Calculated properties

Mg substituting for Sn in rock-salt SnTe (space group Fm-3m) (1 in 16) was studied in r2SCAN meta-GGA, where its cell parameter a equals 6.348 Å, its ⟨d⟩ from the doped site to its 6 NNs equals 3.068 Å and its change in average atomic volume equals -1.058 %. Within r2SCAN meta-GGA, Ti_Al (site 2 of 2) in D022 vanadium trialuminide (1 in every 27 substituted) is found to have a cell parameter a of 3.761 Å, a c-axis length of 8.233 Å, a ⟨d⟩ from the doped site to its 12 NNs of 2.739 Å and a change in average atomic volume of 0.799 %. Zn_Pd (next to 4 Pd and 8 Pt) in IrPt4Pd3 (space group C2/m, No. 12) (1 in every 12 substituted) was studied in r2SCAN meta-GGA, where its cell parameter a equals 5.511 Å, its b-axis lattice constant equals 5.511 Å, its c-axis length equals 8.329 Å, its ⟨d⟩ from the doped site to its 12 NNs equals 2.754 Å and its change in average atomic volume equals -0.323 %. Ga_Al in hexagonal cesium tetrafluoroaluminate (space group P-62m, No. 189) (1 in every 6 substituted) was studied in HSE06 hybrid DFT, where its cell parameter a equals 9.589 Å, its c-axis length equals 3.756 Å, its ⟨d⟩ from the doped site to its 6 NNs equals 1.894 Å and its change in average atomic volume equals 1.176 %.